DFT results

| Formula | Symmetry | Case | Theory | Remark | Surface energy [J/m^2] |
|---|---|---|---|---|---|
| PtNi3 | I4/mmm | (100) surface, 3.6 Å film | hybrid DFT (HSE06) | doubtful: it includes the strain energy of another functional's geometry | 1.70 |
| Cs$_{2}$PuO$_{2}$Cl$_{4}$(001) | #12 | 11.8 Å film | PET-OMat-S (machine-learned potential) | - | 0.04 |
| TaRhNiZn(100) | #119 | 5.8 Å film | DFT (r2SCAN) | - | 2.46 |
| Mg$_{2}$ZnSSe$_{2}$(100) | #36 | 18.5 Å film | PET-OMat-S (machine-learned potential) | - | 0.43 |